Q: What does DFT (PBEsol) give for InLuGe$_2$O$_7$ [C2/m]?
A: The formation energy per atom is -2.20 eV atom⁻¹.

Q: What does HSE06 hybrid DFT give for Ag$_3$TlTiS$_4$ [P$\bar{4}$3m]?
A: The formation energy per atom is -0.68 eV atom⁻¹.